Relaxed structures from a DFT study of these cases:
- an N vacancy with added 2 H near the interface of Al2O3 on GaN(0001)
- an N vacancy near the interface of Al2O3 on GaN(0001)

They can include metastable forms and reference structures, such as a clean host or a free molecule. Learned potentials proposed many of the starting structures, and made any amorphous part.

A periodic cell (Al52Ga75H6N74O79, charge +3), relaxed in r2SCAN:
286
Lattice="11.4785 0 0 -0.4415 11.47 0 -0.3313 -0.3754 23.6772" pbc="T T T"
N 7.852 5.497 0.04
N 0.792 10.088 0.038
N 8.732 2.457 0.107
N 2.522 4.006 0.079
N 10.947 4.787 0.136
N 6.535 0.171 0.227
N 0.332 1.685 0.182
N 4.747 6.265 0.167
N 6.959 8.555 0.153
N 3.902 9.365 0.184
N 1.679 7.06 0.263
N 10.037 7.835 0.295
N 9.151 10.892 0.285
Ga 5.157 1.481 0.653
Ga 2.155 2.187 0.67
Ga 10.467 3.001 0.744
Ga 7.35 3.736 0.657
Ga 4.316 4.466 0.724
Ga 2.542 10.624 0.728
Ga 8.294 0.731 0.837
Ga 1.221 5.24 0.788
Ga 9.562 6.009 0.784
Ga 6.553 6.753 0.758
Ga 3.485 7.577 0.794
Ga 0.332 8.362 0.814
Ga 5.666 9.829 0.811
Ga 10.962 11.335 0.782
Ga 8.677 9.089 0.874
N 5.183 1.439 2.659
N 2.107 2.187 2.66
N 10.495 2.961 2.711
N 7.398 3.728 2.674
N 4.317 4.489 2.705
N 9.6 6.02 2.749
N 6.528 6.788 2.73
N 3.443 7.567 2.745
N 2.537 10.617 2.706
N 10.949 11.373 2.736
N 8.284 0.689 2.774
N 1.226 5.261 2.774
N 0.344 8.337 2.763
N 8.719 9.091 2.806
N 5.646 9.855 2.759
Ga 6.505 0.183 3.347
Ga 3.435 0.926 3.316
Ga 0.347 1.69 3.331
Ga 5.647 3.206 3.307
Ga 2.574 3.946 3.284
Ga 10.903 4.737 3.316
Ga 7.829 5.497 3.342
Ga 4.765 6.275 3.329
Ga 1.68 7.079 3.325
Ga 8.718 2.477 3.35
Ga 10.049 7.807 3.367
Ga 6.953 8.57 3.387
Ga 3.872 9.362 3.351
Ga 0.792 10.118 3.383
Ga 9.174 10.883 3.378
N 6.514 0.178 5.31
N 3.422 0.927 5.295
N 0.34 1.686 5.309
N 8.74 2.464 5.325
N 5.648 3.216 5.286
N 2.562 3.956 5.306
N 10.924 4.737 5.335
N 7.847 5.511 5.312
N 4.759 6.29 5.301
N 1.668 7.056 5.331
N 10.059 7.801 5.336
N 6.965 8.585 5.342
N 3.863 9.35 5.32
N 0.779 10.099 5.344
N 9.181 10.875 5.34
Ga 1.231 5.252 5.575
Ga 8.283 0.67 5.939
Ga 5.186 1.44 5.925
Ga 2.094 2.168 5.929
Ga 7.409 3.731 5.932
Ga 4.345 4.501 5.883
Ga 9.598 6.03 5.939
Ga 6.533 6.798 5.926
Ga 3.447 7.566 5.924
Ga 5.635 9.867 5.936
Ga 11.38 -0.094 5.972
Ga 10.502 2.941 5.952
Ga 0.327 8.324 5.959
Ga 8.739 9.09 5.957
Ga 2.542 10.62 5.953
N 4.315 4.517 7.843
N -0.085 -0.096 7.944
N 8.286 0.651 7.903
N 5.166 1.448 7.886
N 2.07 2.192 7.918
N 10.519 2.939 7.935
N 7.418 3.737 7.899
N 9.603 6.025 7.91
N 6.533 6.819 7.885
N 3.425 7.561 7.894
N 0.331 8.295 7.93
N 8.765 9.08 7.919
N 5.629 9.877 7.893
N 2.523 10.623 7.918
H 1.375 5.207 8.08
Ga 2.63 3.9 8.45
Ga 6.505 0.193 8.545
Ga 8.702 2.409 8.539
Ga 5.644 3.219 8.488
Ga 4.782 6.301 8.486
Ga 6.976 8.624 8.511
Ga 3.879 9.383 8.531
Ga 3.429 0.918 8.564
Ga 0.336 1.65 8.638
Ga 7.796 5.532 8.56
Ga 1.721 7.255 8.649
Ga 10.047 7.794 8.605
Ga 0.777 10.105 8.61
Ga 9.183 10.867 8.576
Ga 10.615 4.659 8.684
H 2.938 5.179 10.155
N 5.661 3.231 10.415
N 2.631 4.22 10.391
N 4.779 6.316 10.417
N 6.982 8.677 10.442
N 6.481 0.244 10.491
N 3.405 0.936 10.524
N 8.751 2.431 10.474
N 7.796 5.533 10.522
N 10.061 7.748 10.55
N 3.848 9.368 10.468
N 9.212 10.882 10.522
N 0.346 1.637 10.634
N 10.811 4.724 10.575
N 1.679 7.033 10.561
N 0.795 10.017 10.571
Ga 7.426 3.703 11.059
Ga 1.087 5.263 11.059
Ga 6.517 6.899 11.089
Ga 3.506 7.6 11.123
Ga 8.757 9.114 11.115
Ga 5.629 9.927 11.082
Ga 8.268 0.65 11.192
Ga 5.168 1.508 11.18
Ga 10.456 2.883 11.21
Ga 4.563 4.555 11.157
Ga 2.537 10.583 11.214
Ga 2.091 2.028 11.306
Ga 9.48 6.055 11.331
Ga 0.307 8.261 11.297
Ga -0.536 11.234 11.325
H 8.298 0.587 12.721
O 1.084 5.062 12.849
O 6.582 7.415 12.842
O 4.766 1.971 12.921
O 7.319 3.351 12.866
O 3.883 7.52 12.901
O 9.076 8.961 12.928
O 5.299 10.031 12.879
O 1.865 2.534 13.024
O 4.827 4.797 12.96
O 10.394 3.014 13.104
O -0.252 10.701 13.101
O 2.534 10.847 13.067
O 9.023 6.134 13.156
O 0.228 7.847 13.162
Al 8.135 7.688 13.704
Al 5.62 3.289 13.787
Al 0.488 3.639 13.847
Al 5.299 8.431 13.84
Al 8.702 2.912 13.934
Al 4.056 6.092 13.945
Al 0.851 6.406 13.997
Al 4.13 10.945 13.973
Al 10.555 9.199 14.118
Al 1.128 11.108 14.341
Al 2.864 2.395 14.533
O 8.669 1.323 14.745
O -0.266 5.22 14.847
O 2.456 6.181 14.76
O 6.964 8.654 14.862
O 5.555 0.515 15.003
O 4.148 3.581 15
Al 9.345 5.753 14.957
O 4.246 9.462 14.986
O 5.091 6.9 15.075
O 9.643 7.643 15.102
O 3.086 0.711 15.164
O 0.443 0.772 15.203
O 6.704 2.982 15.219
O 8.984 4.04 15.2
O 0.697 9.58 15.228
O 9.441 10.265 15.23
O 1.389 3.126 15.34
Al 10.163 0.521 15.391
Al 7.051 1.172 15.612
O 7.53 5.968 15.657
Al 7.96 9.666 15.964
Al 6.507 7.347 16.155
Al 7.459 4.246 16.305
Al 4.53 0.858 16.517
Al 2.459 6.525 16.505
O 7.256 11.117 16.579
Al 0.641 2.015 16.66
Al 4.33 3.968 16.739
Al -0.126 5.142 16.67
Al 4.088 9.194 16.683
O 10.333 1.532 16.821
O 0.743 6.647 16.776
O 2.63 8.234 16.844
Al 0.96 9.007 16.889
O 9.744 5.851 16.955
Al 9.601 7.631 17.061
O 7.956 8.289 17.09
O 6.161 1.471 17.214
O 3.798 2.366 17.266
O 5.911 4.536 17.36
O 3.196 5.212 17.407
O 5.335 8.08 17.365
O 10.738 8.927 17.441
O 0.099 3.631 17.507
O 3.994 10.784 17.475
O 8.504 3.85 17.777
Al 9.518 2.468 18.043
Al 7.133 0.385 18.104
O 1.524 1.409 18.127
O 1.539 9.835 18.458
Al 9.052 5.378 18.717
O 8.49 1.196 18.77
Al 3.275 2.315 18.962
O 9.678 7.222 19.005
Al 5.067 7.689 19.078
Al 10.276 9.346 19.122
Al 1.54 -0.029 19.194
Al 5.878 4.644 19.199
O 5.907 10.806 19.27
O -0.628 11.053 19.299
Al 0.313 3.494 19.387
O 2.139 3.683 19.383
O 10.704 4.979 19.445
Al 2.914 5.332 19.385
O 4.633 6.019 19.412
O 1.647 6.65 19.42
O 3.741 8.825 19.437
O 8.683 10.142 19.371
Al 4.097 10.663 19.383
O 10.559 2.227 19.482
O 3.389 0.603 19.607
Al 1.935 8.454 19.65
Al 9.868 0.524 19.692
O 4.798 3.27 19.655
O 7.52 5.215 19.707
Al -0.213 6.683 19.836
O 6.5 8.101 19.943
Al 7.115 9.694 19.875
O 0.099 8.514 20.084
O 1.578 -0.289 21.135
O 6.725 2.084 21.336
O 0.522 3.63 21.317
O 3.025 5.16 21.308
O 3.977 10.627 21.335
O 9.331 0.645 21.42
Al 5.23 2.936 21.532
O 5.792 4.769 21.526
O 2.03 8.637 21.474
O 3.402 2.291 21.559
O 8.954 3.864 21.584
Al 7.59 5.134 21.64
O 10.777 6.324 21.571
O 7.237 9.764 21.646
Al 3.158 0.46 21.667
O 8.013 6.92 21.732
O 4.827 7.644 21.744
Al 2.228 3.649 21.847
O 10.022 9.269 21.751
Al 0.471 9.59 21.762
Al 8.338 2.138 21.891
Al 10.597 4.524 21.92
Al 6.627 8.073 21.884
Al 4.472 5.9 21.976
Al 3.659 9.003 21.999
Al 9.617 7.534 22.142
Al 8.761 10.486 22.138
H -0.026 1.285 22.837
H 6.241 -0.236 22.883
H 1.342 6.705 22.919
N 3.089 0.508 23.649
N 5.26 2.861 23.648

A periodic cell (Al52Ga75H6N74O79, charge +2, net moment 1 μB), relaxed in r2SCAN:
286
Lattice="11.4785 0 0 -0.4415 11.47 0 -0.3313 -0.3754 23.6772" pbc="T T T"
N 7.865 5.497 0.037
N 0.796 10.083 0.033
N 8.743 2.454 0.1
N 2.532 4.001 0.087
N 10.956 4.787 0.124
N 6.968 8.553 0.149
N 6.548 0.166 0.223
N 0.339 1.681 0.179
N 4.756 6.264 0.16
N 3.912 9.363 0.18
N 1.686 7.058 0.255
N 10.046 7.832 0.294
N 9.157 10.886 0.283
Ga 5.17 1.475 0.645
Ga 2.163 2.18 0.669
Ga 10.476 3.004 0.739
Ga 7.366 3.735 0.653
Ga 4.329 4.466 0.722
Ga 2.548 10.616 0.723
Ga 8.305 0.731 0.839
Ga 1.227 5.239 0.784
Ga 9.575 6.006 0.788
Ga 6.564 6.751 0.754
Ga 3.49 7.574 0.79
Ga 0.341 8.357 0.818
Ga 5.675 9.825 0.814
Ga 10.968 11.329 0.78
Ga 8.686 9.084 0.877
N 5.2 1.431 2.645
N 2.119 2.176 2.658
N 10.508 2.966 2.704
N 7.419 3.728 2.664
N 4.337 4.488 2.703
N 6.546 6.788 2.722
N 3.446 7.563 2.738
N 2.545 10.604 2.697
N 10.958 11.365 2.729
N 8.297 0.691 2.775
N 1.243 5.253 2.761
N 9.617 6.017 2.75
N 0.356 8.329 2.764
N 8.73 9.089 2.807
N 5.655 9.851 2.759
Ga 3.456 0.909 3.298
Ga 0.346 1.685 3.319
Ga 5.673 3.196 3.288
Ga 2.586 3.944 3.263
Ga 10.928 4.74 3.336
Ga 7.845 5.497 3.347
Ga 4.78 6.287 3.315
Ga 1.686 7.063 3.342
Ga 6.521 0.177 3.353
Ga 8.737 2.479 3.357
Ga 10.061 7.804 3.379
Ga 6.965 8.569 3.393
Ga 3.88 9.353 3.357
Ga 0.801 10.112 3.389
Ga 9.184 10.88 3.385
N 6.53 0.174 5.311
N 3.458 0.888 5.268
N 0.33 1.678 5.289
N 8.767 2.468 5.328
N 5.697 3.195 5.259
N 2.622 3.91 5.294
N 10.948 4.745 5.334
N 7.859 5.516 5.311
N 4.777 6.313 5.28
N 1.672 7.044 5.33
N 10.067 7.806 5.341
N 6.975 8.59 5.343
N 3.872 9.336 5.323
N 0.788 10.1 5.346
N 9.188 10.877 5.341
Ga 1.258 5.237 5.695
Ga 4.448 4.516 5.811
Ga 5.204 1.434 5.932
Ga 2.098 2.072 5.864
Ga 7.44 3.732 5.946
Ga 6.548 6.808 5.942
Ga 3.441 7.559 5.948
Ga 5.641 9.866 5.949
Ga 8.297 0.678 5.953
Ga 10.523 2.959 5.98
Ga 9.611 6.034 5.96
Ga 0.336 8.324 5.981
Ga 8.746 9.095 5.97
Ga 2.554 10.601 5.969
Ga 10.941 11.372 5.988
Ga 2.505 4.047 7.677
N 4.333 4.534 7.795
N 8.293 0.684 7.91
N 5.167 1.461 7.882
N 2.082 2.204 7.869
N 7.406 3.75 7.9
N 9.575 6.05 7.918
N 6.513 6.829 7.891
N 3.375 7.555 7.91
N 0.32 8.341 7.942
N 8.755 9.106 7.924
N 5.617 9.885 7.9
N 2.524 10.648 7.924
N -0.082 -0.06 7.951
N 10.54 3.006 7.955
H 0.856 5.588 8.425
Ga 5.625 3.233 8.503
Ga 4.749 6.311 8.501
Ga 6.968 8.631 8.521
Ga 3.858 9.383 8.548
Ga 6.508 0.208 8.551
Ga 3.427 0.953 8.588
Ga 8.724 2.456 8.55
Ga 7.797 5.544 8.567
Ga 10.039 7.816 8.609
Ga 0.777 10.128 8.625
Ga 9.186 10.893 8.588
Ga 0.347 1.697 8.653
Ga 10.729 4.768 8.701
Ga 1.651 7.214 8.69
H 2.771 3.775 9.736
N 5.625 3.272 10.42
N 4.774 6.327 10.418
N 6.982 8.68 10.449
N 6.48 0.259 10.492
N 3.389 0.939 10.537
N 8.741 2.459 10.48
N 7.805 5.545 10.526
N 3.847 9.379 10.482
N 9.211 10.896 10.53
N 0.35 1.647 10.644
N 10.849 4.745 10.618
N 1.693 7.046 10.613
N 10.063 7.76 10.556
N 0.795 10.026 10.583
N 2.614 3.969 10.72
Ga 7.394 3.725 11.062
Ga 4.441 4.585 11.146
Ga 1.192 5.24 11.054
Ga 6.511 6.891 11.087
Ga 3.503 7.602 11.125
Ga 8.761 9.124 11.115
Ga 5.629 9.936 11.073
Ga 8.268 0.674 11.186
Ga 5.15 1.531 11.169
Ga 10.462 2.91 11.197
Ga 2.535 10.616 11.22
Ga 2.112 2.152 11.318
Ga 9.504 6.048 11.329
Ga 0.314 8.265 11.31
Ga -0.524 11.271 11.319
H 8.295 0.62 12.717
O 6.587 7.411 12.843
O 4.795 1.957 12.922
O 7.311 3.371 12.874
O 1.1 5.035 12.867
O 3.884 7.515 12.91
O 9.078 8.97 12.933
O 5.325 10.011 12.881
O 4.808 4.805 12.959
O 1.802 2.44 13.118
O 10.377 3.008 13.106
O -0.251 10.717 13.102
O 2.55 10.86 13.091
O 9.019 6.14 13.158
O 0.222 7.857 13.186
Al 8.139 7.691 13.696
Al 5.598 3.304 13.77
Al 0.476 3.612 13.845
Al 5.302 8.403 13.833
Al 8.699 2.909 13.917
Al 4.033 6.084 13.956
Al 0.837 6.388 13.98
Al 4.158 10.909 13.95
Al 10.563 9.215 14.108
Al 1.125 11.162 14.328
Al 2.802 2.417 14.61
O 8.642 1.329 14.756
O -0.298 5.228 14.838
O 2.431 6.203 14.782
Al 9.329 5.745 14.947
O 6.965 8.64 14.869
O 5.519 0.497 15.012
O 4.109 3.599 15.007
O 4.246 9.438 14.982
O 5.089 6.884 15.079
O 9.646 7.635 15.113
O 3.026 0.744 15.236
O 0.402 0.802 15.193
O 6.66 2.985 15.229
O 8.973 4.024 15.205
O 0.702 9.641 15.24
O 9.434 10.255 15.234
Al 10.129 0.512 15.391
O 1.331 3.173 15.413
Al 7.016 1.175 15.607
O 7.525 5.954 15.661
Al 7.954 9.655 15.971
Al 6.504 7.332 16.152
Al 7.454 4.232 16.308
Al 4.493 0.846 16.515
Al 2.415 6.503 16.534
O 7.242 11.109 16.576
Al 0.596 1.979 16.673
Al 4.338 3.972 16.741
Al -0.164 5.062 16.65
Al 4.066 9.168 16.674
O 10.304 1.444 16.867
O 0.735 6.503 16.893
O 2.579 8.229 16.854
Al 0.974 9.121 16.902
O 9.725 5.832 16.968
Al 9.621 7.618 17.043
O 7.967 8.277 17.097
O 6.134 1.456 17.216
O 3.793 2.375 17.276
O 5.914 4.536 17.373
O 3.223 5.22 17.429
O 5.323 8.067 17.363
O 10.766 8.914 17.443
O -0.038 3.558 17.538
O 3.971 10.762 17.469
O 8.491 3.833 17.789
Al 7.131 0.388 18.099
O 1.502 1.407 18.14
Al 9.544 2.472 18.053
O 1.555 9.868 18.483
Al 9.053 5.371 18.711
O 8.477 1.203 18.784
Al 3.274 2.323 18.966
O 9.696 7.228 19.01
Al 5.067 7.684 19.077
Al 10.266 9.316 19.126
Al 1.524 -0.015 19.223
Al 5.884 4.644 19.204
O 5.897 10.803 19.261
O -0.636 11.029 19.317
Al 0.298 3.471 19.408
O 2.121 3.684 19.365
Al 2.919 5.326 19.384
O 4.641 6.018 19.439
O 3.742 8.819 19.438
O 8.675 10.131 19.36
Al 4.085 10.661 19.367
O 10.551 2.201 19.525
O 10.694 4.964 19.48
O 1.667 6.649 19.457
O 3.388 0.612 19.611
Al 9.853 0.505 19.686
O 4.793 3.276 19.664
O 7.525 5.219 19.712
Al 1.939 8.452 19.654
Al -0.197 6.675 19.826
O 6.501 8.098 19.941
Al 7.106 9.695 19.868
O 0.111 8.512 20.085
O 1.576 -0.277 21.147
O 6.726 2.082 21.337
O 0.531 3.619 21.329
O 3.034 5.144 21.312
O 3.979 10.628 21.329
O 9.322 0.629 21.421
Al 5.235 2.937 21.535
O 5.802 4.765 21.532
O 2.037 8.649 21.477
O 3.405 2.29 21.564
O 8.957 3.86 21.584
Al 7.599 5.132 21.641
O 10.793 6.329 21.572
O 7.234 9.763 21.64
Al 3.166 0.46 21.666
O 8.022 6.92 21.731
O 4.833 7.644 21.745
O 10.022 9.264 21.744
Al 0.472 9.59 21.757
Al 8.344 2.131 21.883
Al 2.233 3.644 21.862
Al 10.602 4.527 21.905
Al 6.633 8.071 21.881
Al 4.479 5.899 21.966
Al 3.667 9.005 21.996
Al 9.627 7.53 22.141
Al 8.759 10.478 22.139
H -0.017 1.28 22.834
H 6.259 -0.245 22.879
H 1.343 6.705 22.911
N 3.099 0.503 23.647
N 5.271 2.859 23.647

A periodic cell (Al52Ga75H6N74O79, charge +2, net moment 1 μB), relaxed in r2SCAN:
286
Lattice="11.4785 0 0 -0.4415 11.47 0 -0.3313 -0.3754 23.6772" pbc="T T T"
N 7.843 5.496 0.036
N 0.787 10.085 0.041
N 8.72 2.454 0.098
N 2.514 4.002 0.078
N 10.936 4.785 0.11
N 6.525 0.169 0.229
N 0.329 1.68 0.176
N 4.737 6.262 0.169
N 6.955 8.553 0.155
N 3.895 9.362 0.191
N 1.673 7.06 0.251
N 10.035 7.838 0.291
N 9.145 10.889 0.284
Ga 5.144 1.482 0.665
Ga 2.148 2.19 0.687
Ga 10.46 2.998 0.729
Ga 7.338 3.736 0.656
Ga 4.298 4.467 0.741
Ga 2.534 10.625 0.739
Ga 8.285 0.73 0.836
Ga 1.209 5.24 0.779
Ga 9.557 6.011 0.774
Ga 6.54 6.752 0.764
Ga 3.47 7.572 0.809
Ga 0.332 8.358 0.824
Ga 5.657 9.826 0.82
Ga 10.957 11.333 0.789
Ga 8.674 9.086 0.879
N 5.171 1.438 2.664
N 2.101 2.198 2.67
N 10.484 2.947 2.684
N 7.381 3.725 2.665
N 4.292 4.489 2.714
N 1.206 5.258 2.737
N 9.583 6.025 2.726
N 6.512 6.789 2.728
N 2.53 10.62 2.714
N 10.949 11.368 2.74
N 8.274 0.682 2.768
N 3.422 7.559 2.757
N 0.346 8.326 2.769
N 8.715 9.09 2.807
N 5.637 9.851 2.762
Ga 3.422 0.932 3.344
Ga 0.345 1.69 3.346
Ga 8.712 2.473 3.349
Ga 5.63 3.208 3.324
Ga 2.537 3.968 3.338
Ga 10.893 4.73 3.305
Ga 7.822 5.494 3.343
Ga 6.498 0.18 3.362
Ga 4.752 6.27 3.354
Ga 1.662 7.039 3.377
Ga 10.051 7.799 3.38
Ga 6.951 8.566 3.401
Ga 3.861 9.354 3.37
Ga 0.788 10.105 3.405
Ga 9.173 10.881 3.392
N 10.846 4.717 5.239
N 6.505 0.177 5.313
N 3.409 0.942 5.312
N 0.345 1.69 5.314
N 8.715 2.453 5.306
N 5.625 3.223 5.288
N 2.515 3.993 5.327
N 7.821 5.514 5.296
N 4.747 6.292 5.312
N 10.063 7.801 5.338
N 6.966 8.587 5.345
N 3.856 9.351 5.324
N 9.185 10.878 5.343
N 1.649 7.015 5.357
N 0.781 10.089 5.357
Ga 1.118 5.225 5.809
Ga 5.177 1.447 5.949
Ga 10.478 2.939 5.945
Ga 7.394 3.733 5.937
Ga 4.306 4.506 5.923
Ga 9.576 6.023 5.934
Ga 6.519 6.8 5.947
Ga 11.39 -0.088 5.994
Ga 8.277 0.67 5.956
Ga 2.092 2.211 5.983
Ga 3.426 7.565 5.956
Ga 0.342 8.306 6
Ga 8.747 9.091 5.975
Ga 5.629 9.867 5.957
Ga 2.539 10.631 5.979
H 0.568 5.061 7.428
N 8.302 0.653 7.907
N 5.182 1.452 7.897
N 10.502 2.907 7.911
N 7.441 3.736 7.887
N 4.384 4.519 7.865
N 9.574 6.035 7.89
N 6.554 6.827 7.889
N 3.486 7.618 7.902
N 8.799 9.087 7.924
N 5.661 9.89 7.901
N 2.541 10.645 7.93
N -0.048 -0.096 7.951
N 2.102 2.273 7.954
N 0.394 8.256 7.963
Ga 8.729 2.422 8.543
Ga 5.687 3.222 8.508
Ga 10.747 4.691 8.545
H 2.009 5.494 8.542
Ga 4.801 6.317 8.508
Ga 7.006 8.624 8.523
Ga 6.527 0.203 8.561
Ga 3.433 0.942 8.6
Ga 0.364 1.672 8.649
Ga 7.823 5.531 8.562
Ga 10.085 7.777 8.605
Ga 3.906 9.407 8.554
Ga 0.806 10.083 8.633
Ga 9.214 10.877 8.586
Ga 2.755 3.939 8.665
Ga 1.809 7.187 8.708
N 5.663 3.262 10.426
N 4.807 6.329 10.425
N 7.014 8.673 10.449
N 6.514 0.258 10.502
N 3.418 0.933 10.545
N 8.768 2.458 10.473
N 10.928 4.751 10.48
N 7.842 5.535 10.517
N 10.097 7.758 10.549
N 3.881 9.39 10.488
N 9.242 10.892 10.526
N 0.375 1.643 10.634
N 2.654 3.964 10.582
N 1.732 7.068 10.64
N 0.821 10.026 10.587
Ga 1.266 5.229 11.013
Ga 10.503 2.932 11.145
Ga 7.421 3.722 11.064
Ga 4.436 4.569 11.117
Ga 6.544 6.879 11.09
Ga 3.542 7.612 11.137
Ga 8.794 9.119 11.11
Ga 5.664 9.934 11.078
Ga 8.304 0.676 11.187
Ga 5.174 1.529 11.175
Ga 2.559 10.62 11.227
Ga 2.149 2.201 11.261
Ga 9.559 6.033 11.283
Ga 0.349 8.264 11.309
Ga -0.493 11.28 11.317
H 8.342 0.614 12.717
O 1.07 5.047 12.827
O 6.622 7.394 12.845
O 4.811 1.956 12.928
O 7.333 3.368 12.874
O 4.821 4.799 12.937
O 3.923 7.519 12.918
O 9.103 8.973 12.929
O 5.366 10.003 12.885
O 1.832 2.468 13.077
O 10.396 3.028 13.063
O 9.068 6.13 13.128
O -0.226 10.725 13.101
O 2.578 10.846 13.1
O 0.238 7.872 13.19
Al 8.178 7.681 13.686
Al 5.616 3.31 13.759
Al 0.497 3.614 13.812
Al 5.336 8.391 13.834
Al 8.733 2.905 13.893
Al 4.057 6.072 13.946
Al 4.189 10.892 13.944
Al 0.846 6.389 13.956
Al 10.589 9.224 14.097
Al 1.148 11.163 14.332
Al 2.824 2.423 14.573
O 8.658 1.331 14.749
O -0.279 5.228 14.83
O 2.444 6.194 14.756
Al 9.353 5.731 14.925
O 6.985 8.629 14.864
O 5.531 0.491 15.008
O 4.119 3.612 14.994
O 4.278 9.429 14.981
O 5.106 6.865 15.084
O 9.651 7.624 15.103
O 0.415 0.803 15.188
O 3.033 0.758 15.23
O 6.661 2.984 15.228
O 8.989 4.015 15.191
O 0.717 9.642 15.241
O 9.45 10.253 15.231
Al 10.145 0.512 15.387
O 1.346 3.171 15.383
Al 7.027 1.179 15.597
O 7.547 5.948 15.652
Al 7.968 9.651 15.961
Al 6.522 7.324 16.148
Al 7.466 4.229 16.293
Al 4.499 0.849 16.503
Al 2.434 6.505 16.507
Al -0.139 5.074 16.639
O 7.254 11.105 16.567
Al 0.615 1.991 16.657
Al 4.343 3.975 16.728
Al 4.084 9.169 16.67
O 2.602 8.228 16.845
O 10.318 1.461 16.856
O 0.75 6.529 16.866
Al 0.983 9.096 16.895
O 9.745 5.825 16.968
Al 9.628 7.609 17.029
O 7.979 8.275 17.094
O 6.142 1.452 17.209
O 3.803 2.378 17.268
O 5.92 4.54 17.362
O 3.221 5.219 17.419
O 5.339 8.067 17.362
O 10.77 8.905 17.437
O 0.001 3.575 17.531
O 3.976 10.764 17.465
O 8.495 3.83 17.781
Al 9.536 2.462 18.046
Al 7.132 0.377 18.088
O 1.514 1.411 18.135
O 1.554 9.858 18.479
Al 9.055 5.366 18.704
O 8.477 1.192 18.776
Al 3.264 2.317 18.949
O 9.694 7.221 19.009
Al 5.066 7.682 19.071
Al 10.267 9.315 19.114
Al 1.526 -0.02 19.212
Al 5.879 4.643 19.188
O 5.898 10.798 19.259
O -0.636 11.03 19.303
Al 0.299 3.47 19.398
O 2.124 3.683 19.369
Al 2.916 5.326 19.375
O 4.637 6.017 19.432
O 3.741 8.816 19.44
O 8.677 10.126 19.369
Al 4.085 10.658 19.364
O 10.55 2.201 19.512
O 10.686 4.957 19.493
O 1.658 6.646 19.453
O 3.387 0.608 19.61
Al 9.854 0.503 19.684
O 4.789 3.277 19.659
O 7.519 5.215 19.705
Al 1.936 8.449 19.654
Al -0.203 6.674 19.828
O 6.492 8.096 19.948
Al 7.104 9.691 19.87
O 0.104 8.514 20.087
O 1.569 -0.28 21.144
O 6.707 2.075 21.342
O 0.522 3.611 21.323
O 3.026 5.145 21.309
O 3.972 10.626 21.335
O 9.314 0.633 21.418
Al 5.218 2.938 21.523
O 5.79 4.765 21.536
O 2.029 8.645 21.479
O 3.398 2.287 21.564
O 8.939 3.856 21.579
Al 7.585 5.132 21.629
O 10.784 6.331 21.573
O 7.229 9.76 21.645
Al 3.158 0.459 21.665
O 8.012 6.918 21.734
O 4.823 7.642 21.756
O 10.019 9.268 21.751
Al 0.465 9.59 21.758
Al 8.327 2.13 21.878
Al 2.224 3.642 21.852
Al 10.59 4.524 21.884
Al 6.623 8.069 21.881
Al 4.467 5.896 21.972
Al 3.656 9.004 22.003
Al 9.619 7.533 22.136
Al 8.754 10.48 22.137
H -0.012 1.273 22.831
H 6.224 -0.235 22.884
H 1.34 6.716 22.907
N 3.081 0.507 23.654
N 5.246 2.862 23.655
